formula, space group, method, result
Cs2MoO2S2, P21/c, r²SCAN+rVV10, average partial charge on cesium by Bader partitioning 0.85 e; average partial charge on molybdenum by Bader partitioning 2.19 e; average partial charge on oxygen by Bader partitioning -1.01 e; average partial charge on sulfur by Bader partitioning -0.94 e
Yb4AmO10B3, Cm, DFT-r2SCAN, average partial charge on ytterbium by Bader partitioning 1.76 e; average partial charge on americium by Bader partitioning 1.66 e; average partial charge on boron by Bader partitioning 2.39 e; average partial charge on oxygen by Bader partitioning -1.59 e
Cs3AcAs2O6, P-3m1, DFT-r2SCAN, average partial charge on cesium by Bader partitioning 0.83 e; average partial charge on actinium by Bader partitioning 2.33 e; average partial charge on arsenic by Bader partitioning 1.62 e; average partial charge on oxygen by Bader partitioning -1.35 e
Ca3CuSn3, C2/m, DFT-r2SCAN, average partial charge on calcium by Bader partitioning 1.37 e; average partial charge on copper by Bader partitioning -0.53 e; average partial charge on tin by Bader partitioning -1.19 e
TiCd6O8, Fm-3m, DFT-r2SCAN, average partial charge on cadmium by Bader partitioning 1.28 e; average partial charge on titanium by Bader partitioning 2.35 e; average partial charge on oxygen by Bader partitioning -1.26 e
Pd3La4Ge, Pmm2, DFT-r2SCAN, average partial charge on lanthanum by Bader partitioning 1.39 e; average partial charge on palladium by Bader partitioning -1.37 e; average partial charge on germanium by Bader partitioning -1.44 e
GaRe4Ti5, P4/mmm, DFT-r2SCAN, average partial charge on titanium by Bader partitioning 1.33 e; average partial charge on rhenium by Bader partitioning -1.43 e; average partial charge on gallium by Bader partitioning -0.94 e
NaRuC2O6, R-3, DFT-r2SCAN, average partial charge on sodium by Bader partitioning 0.90 e; average partial charge on ruthenium by Bader partitioning 1.66 e; average partial charge on carbon by Bader partitioning 2.36 e; average partial charge on oxygen by Bader partitioning -1.21 e
Y2NiZn3, Pmm2, DFT-r2SCAN, average partial charge on yttrium by Bader partitioning 1.65 e; average partial charge on nickel by Bader partitioning -1.08 e; average partial charge on zinc by Bader partitioning -0.74 e
AlYbLiCl6, P-31c, DFT-r2SCAN, average partial charge on lithium by Bader partitioning 0.91 e; average partial charge on ytterbium by Bader partitioning 1.64 e; average partial charge on aluminum by Bader partitioning 2.47 e; average partial charge on chlorine by Bader partitioning -0.84 e
RaSi7P10, P1, DFT-r2SCAN, average partial charge on radium by Bader partitioning 1.51 e; average partial charge on silicon by Bader partitioning 2.06 e; average partial charge on phosphorus by Bader partitioning -1.59 e
Mn4NbHf, F-43m, DFT-r2SCAN, average partial charge on hafnium by Bader partitioning 1.27 e; average partial charge on niobium by Bader partitioning 0.46 e; average partial charge on manganese by Bader partitioning -0.43 e